{"compound": "LiAg2PCl6", "space_group": "R3", "system": "ε_biax = -1% in the (0001) plane", "method": "HSE06+D3", "calculated smallest direct gap [eV]": 4.438, "energy relative to the unstrained cell [meV/atom]": 0.433, "mean in-plane stress, positive in tension [GPa]": -0.166}
{"compound": "YbAg2", "space_group": "Fd-3m", "method": "r2SCAN-L", "formation energy [eV per atom]": -0.3}
{"compound": "Ta6PdPt", "space_group": "Pm-3", "method": "r2SCAN", "calculated band gap [eV]": 0.0}
{"compound": "ZrTiSi3", "space_group": "Cmmm", "method": "PBEsol", "remark": "without LO-TO splitting", "highest zone-center phonon frequency [cm⁻¹]": 467}
{"compound": "C14H8N2", "space_group": "P2_1", "method": "LDA", "remark": "doubtful: this method may have relaxed the cell to another structure than the given one", "hole mass (harmonic mean over directions) [m_e]": 3.046}
{"compound": "NaIBr6", "space_group": "P-1", "method": "HSE06", "calculated smallest direct gap [eV]": 2.423}
{"compound": "B2 WMo", "space_group": "Pm-3m", "system": "+2% biaxial strain in the (001) plane", "method": "LDA", "density of states within about 0.2 eV of the Fermi level [states/eV per atom]": 0.550, "mean Fermi velocity [10⁵ m/s]": 6.323, "energy relative to the unstrained cell [meV/atom]": 20.51, "mean in-plane stress, positive in tension [GPa]": 11.44}
{"compound": "Sn3AsO4F3", "space_group": "R3", "method": "PBEsol", "calculated band gap [eV]": 3.1}